## rhombohedral Co7Mo6 (R-3m, rhombohedral), under an applied pressure of 3 GPa
PBEsol results
density of states within about 0.4 eV of the Fermi energy: 1.167 states/eV per atom
spin polarisation near the Fermi level: -4.94 %
maximum spin magnetic moment on a single atom: 0.943 μB

## Mg2TeS5 (C2/c)
r2SCAN results
density of states within about 0.4 eV of the Fermi energy: 0.150 states/eV per atom

## monoclinic CGe10Si (Cm, monoclinic), under an applied pressure of 2 GPa
r2SCAN+SOC results
density of states within about 0.4 eV of the Fermi energy: 0.078 states/eV per atom

## monoclinic CrCu2Se4 (C2, monoclinic)
r2SCAN+rVV10 results
density of states within about 0.4 eV of the Fermi energy: 0.469 states/eV per atom
spin polarisation near the Fermi level: 45.91 %
maximum spin magnetic moment on a single atom: 1.053 μB